Relaxed structures from a DFT study of Ga on Al's site near the interface of amorphous Al2O3 on amorphous InGaZnO4

They can include metastable forms and reference structures, such as a clean host or a free molecule. Learned potentials proposed many of the starting structures, and made any amorphous part.

A periodic cell (Al51Ga21In20O158Zn20), relaxed in HSE06:
270
Lattice="11 0 0 0 11 0 0 0 25.6374" pbc="T T T"
O 7.636 9.536 0.211
O 0.277 9.91 0.225
Ga 8.304 3.756 0.295
In 2.574 3.938 0.479
Zn 6.911 0.266 0.644
Zn 3.549 0.542 0.66
O 5.676 7.167 0.7
Ga 5.671 5.276 1.083
O 8.971 5.33 1.076
In 10.947 6.13 1.145
In 3.558 7.498 1.069
O 1.382 7.709 1.118
In 9.434 9.083 1.06
O 5.833 3.221 1.175
O 3.819 5.378 1.292
O 3.056 2.204 1.632
O 9.071 2.685 1.61
Zn 10.98 2.884 1.615
O 3.345 9.803 1.57
O 0.384 0.956 1.722
Zn 1.47 9.644 1.822
O 0.906 4.471 2.185
O 5.81 0.288 2.311
O 9.661 7.528 2.519
O 8.822 10.554 2.508
Ga 5.811 2.104 2.572
O 6.373 5.547 2.871
Zn 8.437 5.791 2.935
Ga 10.384 0.288 3.097
O 4.279 7.694 3.078
Ga 2.846 2.014 3.43
Zn 8.851 2.851 3.521
O 0.421 9.716 3.491
In 4.274 9.871 3.453
O 1.071 6.708 3.712
O 7.165 2.041 3.819
O 4.601 2.656 3.885
Ga 10.753 7.967 3.95
Zn 4.995 4.664 4
Ga 1.352 4.864 3.966
O 2.905 0.336 4.112
In 7.388 10.9 4.134
O 9.295 4.543 4.266
Zn 2.883 7.109 4.285
In 6.008 7.32 4.282
O 1.643 2.998 4.364
O 6.033 9.377 4.386
O 10.121 1.452 4.494
O 3.21 5.171 4.574
O 7.886 6.898 5.009
Zn 1.619 10.173 5.039
O 2.977 8.825 5.138
Ga 5.695 2.39 5.514
O 6.168 4.191 5.541
O 8.745 10.071 5.519
Zn 0.127 2.953 5.678
O 10.622 8.108 5.742
O 6.56 0.859 5.939
O 0.853 4.904 5.887
In 8.238 5.004 5.958
O 5.055 6.834 6.125
In 2.784 4.03 6.379
In 9.772 0.535 6.502
O 4.13 2.315 6.591
In 8.648 8.225 6.57
Zn 0.276 6.539 6.72
O 0.825 10.733 6.731
In 3.873 8.294 6.942
O 9.731 2.595 7.045
Zn 2.736 0.935 7.128
O 1.489 2.533 7.195
O 4.153 10.39 7.307
Zn 5.63 5.393 7.39
O 9.388 6.307 7.369
O 1.729 7.693 7.618
In 6.372 10.816 7.678
O 7.433 4.434 7.792
O 7.055 8.81 7.811
Ga 0.821 9.307 7.928
O 3.985 4.492 8.005
O 8.437 0.421 8.161
In 8.089 2.559 8.518
Ga 4.413 2.717 8.563
O 6.083 1.891 8.657
O 10.135 9.062 8.662
In 0.244 3.02 8.821
Zn 8.56 5.514 9.017
O 4.2 8.324 9.035
O 3.337 1.167 9.123
Ga 3.888 10.219 9.199
O 5.915 6.11 9.282
O 1.978 9.769 9.357
O 10.969 1.095 9.56
O 9.441 3.794 9.642
Zn 2.252 7.591 9.584
In 6.298 8.136 9.648
O 5.704 10.381 9.791
O 1.663 3.902 10.024
In 9.37 10.927 9.997
Zn 1.671 0.511 10.152
O 8.327 7.059 10.231
Ga 9.986 7.909 10.159
O 4.513 3.438 10.377
Ga 4.7 5.295 10.378
O 0.485 6.926 10.406
Zn 6.14 1.238 10.559
O 8.091 1.504 10.597
O 3.219 6.429 10.774
Ga 2.864 3.028 11.195
O 9.743 9.375 11.322
In 1.19 5.329 11.616
O 2.18 1.422 11.725
In 9.194 2.845 11.745
O 3.385 9.365 11.863
O 5.443 5.934 12.037
Zn 7.545 6.272 11.979
Ga 4.225 7.521 11.991
O 5.895 8.485 11.96
O 5.258 1.216 12.244
O 10.942 3.699 12.27
O 8.114 4.518 12.405
Zn 4.995 10.331 12.422
O 2.842 4.266 12.521
O 10.133 1.091 12.802
Ga 0.954 1.272 13.076
Ga 9.794 8.938 13.121
O 8.3 7.754 13.222
Ga 2.289 9.114 13.349
Zn 4.354 4.9 13.446
O 0.545 8.28 13.44
O 3.269 7.358 13.527
Ga 5.941 2.037 13.7
O 0.601 5.615 13.66
O 7.791 2.184 13.788
Ga 6.688 8.435 13.771
O 1.542 10.754 13.932
O 5.876 3.839 14.031
Al 0.061 4 14.055
Al 7.758 4.057 14.069
O 6.249 10.184 14.081
O 1.02 2.546 14.348
O 9.49 9.936 14.611
Al 0.654 6.984 14.667
In 9.309 1.065 14.798
O 9.45 3.82 14.85
O 7.476 5.577 15.048
O 3.118 9.232 15.122
O 5.75 7.605 15.228
Al 3.652 7.508 15.338
O 5.321 1.45 15.381
O 4.136 5.7 15.359
O 10.208 7.237 15.622
Al 1.956 10.44 15.672
Al 6.189 10.931 15.679
Al 5.838 5.686 15.831
O 1.984 6.777 15.761
O 3.084 3.409 15.852
Al 1.416 2.532 16.096
O 0.678 4.272 16.13
Al 2.462 5.054 16.102
Al 8.644 6.492 16.065
Al 9.838 8.973 16.071
O 7.827 0.318 16.225
O 2.25 1.005 16.321
Al 4.606 2.762 16.421
O 8.195 8.246 16.375
O 0.474 9.664 16.384
O 10.537 1.877 16.462
Al 9.836 3.579 16.668
O 5.757 4.1 16.783
O 5.538 9.75 16.801
Al 6.516 8.215 16.935
O 8.085 2.81 17.246
O 8.936 5.144 17.204
O 3.969 7.668 17.299
O 6.663 6.388 17.367
Al 7.293 4.322 17.623
O 2.732 10.166 17.699
Al 7.904 1.156 17.777
Al 4.195 9.314 17.848
O 4.302 1.934 17.933
O 2.532 5.218 17.871
O 1.543 2.581 18.071
Al 0.989 9.584 18.093
Al 2.639 1.059 18.15
Al 2.739 6.883 18.337
O 10.325 3.515 18.502
O 6.491 0.537 18.648
Al 10.892 1.794 18.643
Al 1.149 4.313 18.623
O 1.379 7.951 18.573
O 10.193 9.095 18.564
O 6.733 8.493 18.717
O 0.871 0.208 18.835
O 9.33 0.814 18.752
O 0.117 5.754 18.888
Al 7.206 6.784 19.148
Al 9.46 5.053 19.207
O 7.467 4.745 19.332
O 8.943 6.836 19.33
Al 10.695 7.44 19.277
Al 5.123 1.51 19.471
O 4.551 9.353 19.632
Al 9.484 10.306 19.652
Al 6.382 9.968 19.791
O 3.344 0.889 19.885
O 3.472 6.745 19.944
O 1.872 4.255 20.338
O 0.45 1.917 20.447
O 5.989 2.806 20.449
O 5.957 6.391 20.355
O 7.996 10.173 20.501
Al 0.969 0.203 20.719
Al 4.851 7.77 20.737
Al 6.159 4.625 20.782
O 2.061 9.762 20.848
O 5.575 0.358 20.879
O 9.773 4.71 20.936
Al 3.75 10.473 20.94
Al 2.955 5.478 21.047
O 0.108 7.475 21.002
O 10.44 10.375 21.085
O 6.203 8.79 21.45
Al 1.301 3.007 21.464
O 4.379 4.576 21.635
Al 6.605 1.669 21.805
Al 0.07 5.775 21.794
Al 1.662 8.173 21.765
O 3.612 8.251 21.997
O 1.833 6.284 22.143
Al 7.593 9.623 22.128
O 8.267 2.347 22.241
O 7.189 4.845 22.296
Al 8.88 4.2 22.383
O 0.993 0.47 22.531
O 2.686 2.462 22.492
O 0.441 3.976 22.627
O 3.857 10.953 22.738
Al 4.143 3.363 22.903
Al 10.605 10.242 22.869
O 6.999 0.115 22.997
O 9.059 9.077 22.981
O 5.605 2.387 23.115
O 9.815 5.932 23.081
Al 2.459 0.861 23.297
O 0.76 8.854 23.268
O 5.044 6.471 23.613
Al 4.139 7.925 23.625
Al 6.576 5.746 23.699
Al 9.31 7.46 23.738
Al 5.346 10.874 23.705
Al 8.698 1.724 23.857
O 7.623 7.114 24.146
O 9.992 0.534 24.175
O 9.312 3.546 24.193
O 5.319 9.172 24.214
Al 0.097 3.932 24.316
O 4.061 3.483 24.668
O 2.823 8.034 24.76
O 2.14 0.541 24.955
Al 5.715 2.663 25.012
Al 1.042 8.391 25.004
O 6.678 4.598 25.094
O 5.191 0.832 25.207
O 7.502 1.97 25.167
O 0.997 5.125 25.218
O 10.272 7.663 25.22
Ga 6.57 8.221 25.192
O 0.569 2.57 25.328
Al 0.433 0.742 25.488

A periodic cell (Al51Ga21In20O158Zn20, charge -1, net moment 1 μB), relaxed in HSE06:
270
Lattice="11 0 0 0 11 0 0 0 25.6374" pbc="T T T"
O 7.642 9.544 0.189
O 0.287 9.911 0.199
Ga 8.299 3.762 0.29
In 2.565 3.939 0.473
Zn 6.934 0.276 0.658
Zn 3.559 0.548 0.67
O 5.668 7.161 0.676
In 9.439 9.09 1.049
Ga 5.666 5.273 1.077
O 8.962 5.336 1.065
In 3.552 7.501 1.068
O 1.379 7.712 1.108
O 5.824 3.223 1.159
In 10.943 6.132 1.156
O 3.813 5.38 1.272
O 3.053 2.212 1.627
O 9.071 2.687 1.593
Zn 10.979 2.883 1.613
O 3.344 9.802 1.558
O 0.381 0.954 1.705
Zn 1.467 9.65 1.814
O 0.911 4.469 2.171
O 5.797 0.298 2.294
O 9.657 7.536 2.505
O 8.809 10.575 2.467
Ga 5.798 2.114 2.566
O 6.365 5.541 2.853
Zn 8.428 5.804 2.935
Ga 10.373 0.291 3.082
O 4.268 7.692 3.069
Ga 2.835 2.023 3.428
Zn 8.851 2.856 3.51
O 0.411 9.72 3.475
In 4.26 9.871 3.452
O 1.062 6.71 3.684
O 7.161 2.051 3.799
O 4.59 2.663 3.878
Ga 10.745 7.97 3.944
Zn 4.987 4.674 3.998
Ga 1.343 4.868 3.962
O 2.889 0.34 4.094
In 7.376 10.91 4.116
O 9.308 4.549 4.245
Zn 2.871 7.113 4.284
In 6.001 7.321 4.276
O 1.627 3.004 4.353
O 6.029 9.378 4.361
O 10.114 1.463 4.468
O 3.201 5.178 4.569
O 7.893 6.891 4.973
Zn 1.606 10.181 5.035
O 2.971 8.834 5.128
Ga 5.679 2.401 5.511
O 6.163 4.197 5.53
O 8.745 10.073 5.478
Zn 0.12 2.973 5.674
O 10.624 8.118 5.736
O 6.533 0.859 5.915
O 0.849 4.923 5.88
In 8.248 5 5.945
O 5.052 6.844 6.121
In 2.776 4.061 6.394
In 9.767 0.543 6.469
In 8.633 8.23 6.538
O 4.115 2.335 6.592
Zn 0.27 6.552 6.729
O 0.827 10.751 6.733
In 3.866 8.305 6.939
O 9.718 2.611 7.024
Zn 2.716 0.951 7.128
O 1.479 2.555 7.194
O 4.139 10.406 7.31
Zn 5.636 5.407 7.381
O 9.38 6.319 7.359
O 1.726 7.706 7.622
In 6.356 10.828 7.666
O 7.422 4.445 7.781
O 7.047 8.825 7.794
Ga 0.819 9.322 7.93
O 3.991 4.511 8.02
O 8.426 0.431 8.129
In 8.079 2.563 8.488
O 6.073 1.891 8.646
Ga 4.407 2.727 8.558
O 10.137 9.077 8.68
In 0.238 3.036 8.821
Zn 8.548 5.527 9.002
O 4.192 8.337 9.04
O 3.318 1.192 9.133
Ga 3.875 10.237 9.2
O 5.925 6.124 9.281
O 1.97 9.789 9.369
O 10.942 1.134 9.621
O 9.42 3.797 9.628
Zn 2.263 7.615 9.585
In 6.302 8.155 9.637
O 5.68 10.394 9.811
O 1.688 3.906 10.011
In 9.355 10.901 9.954
Zn 1.649 0.528 10.169
O 8.339 7.055 10.242
Ga 9.994 7.912 10.17
O 4.534 3.439 10.381
Ga 4.708 5.3 10.361
O 0.506 6.946 10.423
Zn 6.131 1.25 10.553
O 8.082 1.481 10.593
O 3.225 6.433 10.776
Ga 2.88 3.021 11.18
O 9.763 9.379 11.337
In 1.243 5.35 11.595
O 2.186 1.429 11.75
In 9.192 2.839 11.686
O 3.382 9.363 11.881
O 5.452 5.934 12.032
Zn 7.548 6.256 11.965
Ga 4.231 7.523 11.996
O 5.893 8.49 11.983
O 10.94 3.724 12.179
O 5.269 1.221 12.257
O 8.135 4.504 12.418
Zn 5.013 10.332 12.399
O 2.855 4.258 12.514
O 10.154 1.16 12.854
Ga 0.979 1.301 13.118
Ga 9.798 8.914 13.121
O 8.303 7.734 13.234
Zn 4.366 4.901 13.434
Ga 2.288 9.116 13.36
O 3.277 7.346 13.534
O 0.557 8.265 13.459
Ga 5.946 2.038 13.714
O 0.629 5.585 13.682
O 7.792 2.189 13.848
Ga 6.692 8.431 13.771
Al 0.008 3.987 13.923
O 5.88 3.842 14.034
O 1.537 10.763 13.954
Al 7.769 4.051 14.078
O 6.265 10.183 14.089
O 1.028 2.629 14.365
O 9.496 9.919 14.608
Al 0.668 6.963 14.678
In 9.309 1.046 14.812
O 9.489 3.868 14.857
O 7.479 5.565 15.058
O 3.109 9.223 15.131
O 5.753 7.599 15.234
Al 3.662 7.502 15.34
O 5.325 1.442 15.396
O 4.145 5.692 15.366
O 10.216 7.22 15.625
Al 1.954 10.434 15.691
Al 6.199 10.924 15.684
Al 5.843 5.673 15.837
O 1.994 6.76 15.775
O 3.084 3.402 15.874
Al 1.404 2.537 16.126
Al 2.501 5.053 16.136
Al 8.653 6.475 16.067
Al 9.84 8.957 16.066
O 7.838 0.29 16.242
O 2.241 1.006 16.326
O 10.537 1.876 16.436
Al 4.606 2.748 16.435
O 0.714 4.267 16.397
O 8.202 8.227 16.379
O 0.468 9.657 16.396
Al 9.852 3.574 16.683
O 5.756 4.087 16.792
O 5.542 9.746 16.803
Al 6.517 8.205 16.935
O 8.083 2.791 17.234
O 8.929 5.129 17.212
O 3.979 7.673 17.301
O 6.657 6.38 17.372
Al 7.295 4.301 17.627
O 2.728 10.16 17.698
Al 7.911 1.143 17.785
O 4.299 1.916 17.944
O 2.604 5.224 17.9
Al 4.2 9.317 17.851
O 1.539 2.539 18.116
Al 0.984 9.572 18.106
Al 2.635 1.045 18.165
Al 2.759 6.891 18.349
O 10.291 3.483 18.529
Al 1.125 4.323 18.494
O 1.384 7.94 18.575
O 10.193 9.078 18.576
O 6.495 0.527 18.652
Al 10.896 1.789 18.704
O 6.74 8.486 18.716
O 9.336 0.802 18.761
O 0.098 5.748 18.844
O 0.864 0.187 18.86
Al 7.205 6.774 19.146
Al 9.459 5.036 19.214
O 7.462 4.727 19.334
O 8.937 6.821 19.343
Al 10.693 7.421 19.272
Al 5.12 1.49 19.48
O 4.558 9.345 19.631
Al 9.49 10.293 19.661
Al 6.387 9.958 19.794
O 3.347 0.862 19.896
O 3.477 6.76 19.96
O 1.837 4.273 20.301
O 5.988 2.791 20.447
O 5.957 6.38 20.352
O 0.44 1.894 20.487
O 8 10.167 20.505
Al 0.97 0.181 20.741
Al 4.86 7.76 20.748
Al 6.154 4.612 20.775
O 2.056 9.741 20.844
O 5.581 0.343 20.883
O 9.778 4.699 20.94
Al 2.944 5.464 21.02
O 0.117 7.449 20.993
Al 3.749 10.441 20.955
O 10.438 10.359 21.098
Al 1.305 3.028 21.437
O 6.215 8.778 21.448
O 4.369 4.559 21.609
Al 6.605 1.658 21.805
Al 0.083 5.758 21.797
Al 1.664 8.157 21.764
O 3.624 8.281 21.996
O 1.851 6.281 22.142
Al 7.596 9.619 22.133
O 8.264 2.341 22.234
O 7.184 4.839 22.288
Al 8.872 4.196 22.38
O 2.683 2.456 22.468
O 1.004 0.429 22.55
O 0.465 3.987 22.625
O 3.861 10.955 22.743
Al 4.137 3.358 22.89
Al 10.605 10.226 22.882
O 7 0.11 22.999
O 9.058 9.07 22.987
O 5.602 2.386 23.107
O 9.819 5.926 23.078
Al 2.465 0.867 23.298
O 0.753 8.825 23.262
O 5.04 6.466 23.567
Al 4.142 7.924 23.622
Al 6.571 5.745 23.689
Al 9.311 7.451 23.74
Al 5.348 10.872 23.712
Al 8.7 1.725 23.854
O 7.619 7.11 24.136
O 9.99 0.533 24.169
O 9.312 3.546 24.176
O 5.323 9.167 24.209
Al 0.095 3.943 24.31
O 4.05 3.48 24.652
O 2.824 8.028 24.75
O 2.153 0.562 24.958
Al 5.71 2.663 25.004
Al 1.043 8.38 25
O 6.672 4.595 25.077
O 5.195 0.834 25.204
O 7.502 1.974 25.157
O 0.99 5.137 25.212
O 10.269 7.66 25.218
Ga 6.578 8.225 25.192
O 0.565 2.577 25.315
Al 0.441 0.747 25.48
